First-principles data

At the DFT-r2SCAN level, tetragonal LaMg2Al2 (I4/mmm, tetragonal) shows a colour CIELAB (L*) of 81, a colour CIELAB (a*) of 2, a colour CIELAB (b*) of -2 and a colour CIELAB (C*) of 2. According to DFT-r2SCAN, CaPd9Bi2 (P4/mmm) has a colour CIELAB (L*) of 84, a colour CIELAB (a*) of -2, a colour CIELAB (b*) of 2 and a colour CIELAB (C*) of 3. At the DFT-r2SCAN level, Pd6Zn5Sb (Cmmm) shows a colour CIELAB (L*) of 76, a colour CIELAB (a*) of 6, a colour CIELAB (b*) of 3 and a colour CIELAB (C*) of 7. According to DFT-r2SCAN, Sc4MgAgGa2 (R-3m) has a colour CIELAB (L*) of 77, a colour CIELAB (a*) of 1, a colour CIELAB (b*) of 3 and a colour CIELAB (C*) of 3. According to DFT-r2SCAN, Ca2Ir3AuGa4 (P-4m2) has a colour CIELAB (L*) of 82, a colour CIELAB (a*) of 0.00, a colour CIELAB (b*) of 6 and a colour CIELAB (C*) of 6. According to DFT-r2SCAN, Cu2Zn3 (P-3m1) has a colour CIELAB (L*) of 88, a colour CIELAB (a*) of -3, a colour CIELAB (b*) of 17 and a colour CIELAB (C*) of 17. At the DFT-r2SCAN level, hexagonal NbSn2 (P6222, hexagonal) shows a colour CIELAB (L*) of 78, a colour CIELAB (a*) of 2, a colour CIELAB (b*) of 2 and a colour CIELAB (C*) of 2. At the DFT-r2SCAN level, monoclinic La3GaSi (P21/m, monoclinic) shows a colour CIELAB (L*) of 78, a colour CIELAB (a*) of 2, a colour CIELAB (b*) of -2 and a colour CIELAB (C*) of 2. At the DFT-r2SCAN level, monoclinic ScRhP (P21/m, monoclinic) shows a colour CIELAB (L*) of 74, a colour CIELAB (a*) of -2, a colour CIELAB (b*) of -1 and a colour CIELAB (C*) of 2. At the DFT-r2SCAN level, trigonal LaCu2P2 (P-3m1, trigonal) shows a colour CIELAB (L*) of 65, a colour CIELAB (a*) of -1, a colour CIELAB (b*) of -3 and a colour CIELAB (C*) of 3. According to DFT-r2SCAN, tetragonal ordered Hf0.5Ti1.5Zn (P4mm, tetragonal) has a colour CIELAB (L*) of 81, a colour CIELAB (a*) of -4, a colour CIELAB (b*) of 6 and a colour CIELAB (C*) of 7. According to DFT-r2SCAN, monoclinic La3Al2Sn4 (C2/m, monoclinic) has a colour CIELAB (L*) of 77, a colour CIELAB (a*) of 2, a colour CIELAB (b*) of 1 and a colour CIELAB (C*) of 2.